Calculated properties

K2Au2SbTe (P-6m2)
functional: r²SCAN+rVV10
magnetization M: 0.00 μB per atom

Na2GeBr4 (Fmm2)
functional: r²SCAN+rVV10
cell volume per atom: 28.8 Å3/atom

cubic K2SiF6
functional: r²SCAN
high-frequency relative permittivity: 1.86
lowest zone-center optical phonon frequency: 69 1/cm
highest zone-centre vibrational frequency including the LO shift: 807 1/cm

SnWO4 (I41/a), gap: G0W0
functional: the Bethe-Salpeter equation (on r²SCAN's bands)
Eb^BSE (lowest singlet exciton): 0.397 eV
E(first bright exciton) − E(S1): 0.000 meV
total oscillator strength of the first bright excitonic transition: 4.64 per nm³
polarization-maximized oscillator strength of the lowest bright excitonic transition: 7.0 per nm³

LiGaSi2O6 (C2/c)
functional: r²SCAN
electron effective mass for density of states calculations: 0.46 m₀
m*e along the lightest axis: 0.43 m₀
maximum directional electron effective mass: 0.50 m₀
interband spacing to the next-higher band at the electron band edge: 2.68 eV
DOS effective mass md* for holes: 6.95 m₀
smallest principal effective mass of holes: 2.92 m₀

Zr2V2O9 (Cmce)
functional: r²SCAN
volumetric mass density: 3.73 g/cm³
atomization energy per atom: 6.64 eV/atom

BaBi2Sb (P4/mmm)
functional: GGA-PBEsol
calculated Eg: 0.00 eV

YRhB4 (Cmmm)
functional: PBEsol, Reuss's bound at 300 K
bulk modulus in the Reuss approximation at 300 K calculated with the PBEsol functional: 217.9 GPa